Ta3As (Pm-3n) by BEEF-vdW → Poisson's ratio (Hill average) 0.300, longitudinal speed of sound in a polycrystal 4.545 km/s, transverse speed of sound in a polycrystal 2.430 km/s, elastic Debye temperature 313.0 K
gamma-CuI, external pressure of 1 GPa by DFT (PBEsol) → Poisson's ratio (Hill average) 0.365, longitudinal speed of sound in a polycrystal 3.543 km/s, transverse speed of sound in a polycrystal 1.634 km/s, elastic Debye temperature 185.8 K; vs expt.: CuI (zincblende, F-43m) at ambient pressure: longitudinal speed of sound 2.797 km/s (single crystal, 300 K, Hill average of single-crystal constants, ultrasonic pulse), Debye temperature 181 K
NiAlP (F-43m) by DFT (r2SCAN) → Poisson's ratio (Hill average) 0.339, longitudinal speed of sound in a polycrystal 6.763 km/s, transverse speed of sound in a polycrystal 3.341 km/s, elastic Debye temperature 471.2 K
alpha-quartz SiO2 by DFT (r2SCAN) (remark: doubtful: two programs disagree under PBEsol) → Poisson's ratio (Hill average) 0.081; vs expt.: Poisson's ratio 0.077 (quartz, single crystal, isotropic average)
La3GaO (Pm-3m) by hybrid DFT (HSE06) → Poisson's ratio (Hill average) 0.256, longitudinal speed of sound in a polycrystal 4.401 km/s, transverse speed of sound in a polycrystal 2.519 km/s, elastic Debye temperature 284.8 K
CaY2InC (P4/mmm) by DFT (PBEsol) → Poisson's ratio (Hill average) 0.221, longitudinal speed of sound in a polycrystal 5.173 km/s, transverse speed of sound in a polycrystal 3.097 km/s, elastic Debye temperature 355.5 K
Rb2NaAlH6 (Fm-3m) by DFT (PBEsol) → Poisson's ratio (Hill average) 0.183, longitudinal speed of sound in a polycrystal 4.618 km/s, transverse speed of sound in a polycrystal 2.877 km/s, elastic Debye temperature 393.3 K
double perovskite Ba2ScTaO6 by DFT (r2SCAN) → Poisson's ratio (Hill average) 0.240, longitudinal speed of sound in a polycrystal 6.529 km/s, transverse speed of sound in a polycrystal 3.817 km/s, elastic Debye temperature 522.6 K
Cs2NaIrO6 (Fm-3m) by DFT (PBEsol) → Poisson's ratio (Hill average) 0.277, longitudinal speed of sound in a polycrystal 3.501 km/s, transverse speed of sound in a polycrystal 1.946 km/s, elastic Debye temperature 256.4 K
KSrIrH6 (F-43m) by DFT (LDA) → Poisson's ratio (Hill average) 0.271, longitudinal speed of sound in a polycrystal 3.779 km/s, transverse speed of sound in a polycrystal 2.120 km/s, elastic Debye temperature 305.7 K
NbVMn2 (Fm-3m) by DFT (PBEsol) → Poisson's ratio (Hill average) 0.310, longitudinal speed of sound in a polycrystal 6.868 km/s, transverse speed of sound in a polycrystal 3.602 km/s, elastic Debye temperature 514.7 K
TiNi2 (Fd-3m) by hybrid DFT (HSE06) → Poisson's ratio (Hill average) 0.330, longitudinal speed of sound in a polycrystal 6.382 km/s, transverse speed of sound in a polycrystal 3.215 km/s, elastic Debye temperature 466.3 K
HfZr2Cu (P4/mmm) by DFT (PBEsol) → Poisson's ratio (Hill average) 0.315, longitudinal speed of sound in a polycrystal 4.457 km/s, transverse speed of sound in a polycrystal 2.318 km/s, elastic Debye temperature 287.8 K
NbCo4Al (F-43m) by hybrid DFT (HSE06) → Poisson's ratio (Hill average) 0.332, longitudinal speed of sound in a polycrystal 6.595 km/s, transverse speed of sound in a polycrystal 3.311 km/s, elastic Debye temperature 486.8 K
Tl4As3Bi (P-43m) by DFT (PBEsol) → Poisson's ratio (Hill average) 0.352, longitudinal speed of sound in a polycrystal 2.718 km/s, transverse speed of sound in a polycrystal 1.298 km/s, elastic Debye temperature 135.9 K
Cu2In2SO3 (Cm) by MACE-MPA-0+D3(BJ) (machine-learned potential) → Poisson's ratio (Hill average) 0.360, longitudinal speed of sound in a polycrystal 4.538 km/s, transverse speed of sound in a polycrystal 2.124 km/s, elastic Debye temperature 291.1 K